Computed values

According to r2SCAN meta-GGA, cubic iron ditelluride in Pa-3 has a heat of formation of -0.04 eV atom⁻¹. In experiments on FeTe2 (Pnnm), the formation enthalpy is -17.2 kcal/mol (298 K).

At the r2SCAN+rVV10 level, monoclinic AlAg5S4 in Pc shows a heat of formation of -0.39 eV atom⁻¹.

According to r2SCAN meta-GGA, Ti4Ni4Si7 in I4/mmm has a heat of formation of -0.72 eV atom⁻¹.

At the r2SCAN meta-GGA level, tetragonal InScBa3N4 in P4/nmm shows a heat of formation of -0.76 eV atom⁻¹.

According to r2SCAN+rVV10, monoclinic GeBN2Cl in P21 has a heat of formation of -0.88 eV atom⁻¹.

At the r2SCAN meta-GGA level, tetragonal diberyllium boride in I4/mcm shows a heat of formation of 0.18 eV atom⁻¹. Measurements on Be2B (Fm-3m) find a formation enthalpy of -16.7 kcal/mol, or -0.241 eV/atom (298 K).

According to r2SCAN meta-GGA, orthorhombic AlYSr2O5 in Pbcn has a heat of formation of -3.36 eV atom⁻¹.

At the r2SCAN meta-GGA level, hexagonal Pd2Ge in P-62m shows a heat of formation of -0.52 eV atom⁻¹.

At the HSE06 hybrid DFT level, SnNbO3F in P21/c shows a heat of formation of -2.39 eV atom⁻¹.

According to r2SCAN+U+rVV10, tetragonal SnTiFeO6 in P42nm has a heat of formation of -2.12 eV atom⁻¹.

According to HSE06 hybrid DFT, antipovite (Cu5O10P2) has a heat of formation of -1.44 eV atom⁻¹.

According to r2SCAN meta-GGA, Ti3C2 MXene in P63/mmc has a heat of formation of -0.81 eV atom⁻¹.